Calculated properties

Crystal, Symmetry, Functional, Largest altermagnetic splitting between spin-up and spin-down bands [eV], Average altermagnetic spin splitting [eV], Energy by which the lowest altermagnetic ordering is favored over its best non-AM competitor [meV per magnetic atom]
RbMn2PPo, "I4mm, #107", r2SCAN meta-GGA, 0.86, 0.276, 2.4
Mn2(CN2)S, "P-6m2, #187", r2SCAN meta-GGA, 0.29, 0.068, 41.9
CsMn2AsPo, I4mm, r²SCAN+rVV10, 0.73, 0.271, 1.6
Co2FeSb3O12, P21212, r²SCAN+U, 0.14, 0.023, 0.0